At the r²SCAN level, orthorhombic BiMg₂O₂(PO₄) (space group Pnma) (at 300 kelvin) shows a phonon frequency at which cumulative κ_lat reaches 50% of the total of 56 cm⁻¹ and a phonon frequency at which cumulative κ_lat reaches 90% of the total of 258 cm⁻¹.
According to r²SCAN, hexagonal Cu₆GeWS₈ (space group P6₃mc) (at 300 kelvin) has a phonon frequency at which cumulative κ_lat reaches 50% of the total of 33 cm⁻¹ and a phonon frequency at which cumulative κ_lat reaches 90% of the total of 52 cm⁻¹.
At the r²SCAN level, orthorhombic lithium strontium arsenide LiSrAs (space group Pnma) (at 600 kelvin) shows a phonon frequency at which cumulative κ_lat reaches 50% of the total of 59 cm⁻¹ and a phonon frequency at which cumulative κ_lat reaches 90% of the total of 116 cm⁻¹.
According to r2SCAN+U, tetragonal GeVO₄ (space group I4₁md) (at 300 kelvin) has a phonon frequency at which cumulative κ_lat reaches 50% of the total of 105 cm⁻¹ and a phonon frequency at which cumulative κ_lat reaches 90% of the total of 276 cm⁻¹.